Simulation summary

Pb4Cd2S3Se3 [C2/m, no. 12] by DD-r2SCANH => computed E_g (direct) 1.255 eV
SrCaSi [P42/mmc, no. 131] by DFT (r2SCAN) (remark: doubtful) => conduction-band effective mass 0.49 m0